Computed values

Calculations on Ti2AgAl3 (Cmmm) (+1.5% biaxial strain in the (010) plane, other dimensions held) with EAM (force field) (remark: doubtful: it relaxed to a cell whose proportions differ from the given one's by over 8%) yield an energy relative to the unstrained cell of 3.291 meV/atom and a mean in-plane stress, positive in tension of 1.948 GPa.
Calculations on CaWO4 (P2/c) (+1.6% biaxial strain in the (100) plane, other dimensions held) with vdW-DF-cx yield an energy relative to the unstrained cell of 4.528 meV/atom and a mean in-plane stress, positive in tension of 3.488 GPa.
With PBEsol, we obtain for zinc blende MgSe (F-43m) (+1.2% biaxial strain in the (111) plane) an energy relative to the unstrained cell of 1.877 meV/atom and a mean in-plane stress, positive in tension of 0.975 GPa.
Calculations on MgCdPbZnSe4 (I-4) (+2% uniaxial strain along [110], other dimensions held) with r²SCAN yield an energy relative to the unstrained cell of 2.038 meV/atom and a uniaxial stress, positive in tension of 1.131 GPa.
With PBEsol, we obtain for SiGe (P-6m2) (+1% biaxial strain in the (0001) plane) an energy relative to the unstrained cell of 2.608 meV/atom and a mean in-plane stress, positive in tension of 1.949 GPa.
Calculations on 1T-HfS2 (P-3m1) (-3% uniaxial strain along [11-20]) with r²SCAN+D3(BJ) yield an energy relative to the unstrained cell of 10.05 meV/atom and a uniaxial stress, positive in tension of -4.829 GPa.
With rVV10, we obtain for HfSnPtSe6 (R3) (-2.4% biaxial strain in the (0001) plane) an energy relative to the unstrained cell of 9.400 meV/atom and a mean in-plane stress, positive in tension of -2.514 GPa.
With PET-OMAD-S (machine-learned potential), we obtain for ScInS2 (P63/mmc) (-1.5% biaxial strain in the (0001) plane) an energy relative to the unstrained cell of 3.060 meV/atom and a mean in-plane stress, positive in tension of -1.564 GPa.
With PET-OMat-S+D3(BJ) (machine-learned potential), we obtain for Ba2SeH2 (I4/mmm) (-1% biaxial strain in the (100) plane) an energy relative to the unstrained cell of 1.200 meV/atom and a mean in-plane stress, positive in tension of -0.823 GPa.
Calculations on cubic BaFeO3 (Pm-3m) (-1.2% biaxial strain in the (111) plane) with PET-OMat-S (machine-learned potential) yield an energy relative to the unstrained cell of 3.268 meV/atom and a mean in-plane stress, positive in tension of -3.425 GPa.
Calculations on CaGe4O9 (C2) (+1% biaxial strain in the (010) plane) with MACE-MPA-0 (machine-learned potential) yield an energy relative to the unstrained cell of 1.635 meV/atom and a mean in-plane stress, positive in tension of 2.063 GPa.
With PET-OMAD-S (machine-learned potential), we obtain for V10InGa (C2/m) (+2% biaxial strain in the (100) plane, other dimensions held) an energy relative to the unstrained cell of 11.92 meV/atom and a mean in-plane stress, positive in tension of 6.718 GPa.
Calculations on stannite Cu2HgSnSe4 (+1% uniaxial strain along [110]) with r²SCAN yield an energy relative to the unstrained cell of 0.458 meV/atom and a uniaxial stress, positive in tension of 0.604 GPa.
Calculations on RbPBr6 (C2/m) (+3% biaxial strain in the (001) plane) with rev-vdW-DF2 yield an energy relative to the unstrained cell of 2.922 meV/atom and a mean in-plane stress, positive in tension of 0.438 GPa.
Calculations on K2HfH6 (P-62m) (+1% biaxial strain in the (0001) plane) with TM yield an energy relative to the unstrained cell of 0.620 meV/atom and a mean in-plane stress, positive in tension of 0.886 GPa.
With r²SCAN, we obtain for ordered Hg0.8Zn0.2S (I-4m2) (-0.5% uniaxial strain along [100]) an energy relative to the unstrained cell of 0.096 meV/atom and a uniaxial stress, positive in tension of -0.250 GPa.